Calculated properties

r²SCAN run on Hf5In2Al [I4/mmm] finished: DOS at E_F = 0.82 per eV per atom
r²SCAN run on orthorhombic Zr₄Ga₃Ge [Pmm2] finished: DOS at E_F = 0.48 per eV per atom